First-principles data

At the r2SCAN level, a Ga vacancy near the amorphous Al2O3/amorphous InGa3Zn2O8 interface (in the amorphous InGa3Zn2O8, 2.2 Å away from interface 1) (remark: one site in one model; the glass itself may hold the carrier; includes a wider rearrangement of the stack; the same calculation in HSE06 missed its lab check) shows a transition level above valence band of amorphous InGa3Zn2O8 (+1/0) of 0.26 eV and a transition level above valence band of amorphous InGa3Zn2O8 (0/-1) of 0.51 eV. According to r2SCAN, H interstitial near the amorphous HfO2/amorphous InGa3Zn2O8 interface (depth of 0.6 Å in amorphous InGa3Zn2O8 from interface 2, 1 O neighbor(s) in charge state +1, 1 Ga and 1 Hf neighbor(s) in charge state -1) (remark: one site in one model; a metastable level in HSE06; the glass itself may hold the carrier; the same calculation in HSE06 missed its lab check) has a transition level above valence band of amorphous InGa3Zn2O8 (0/-1) of 0.37 eV.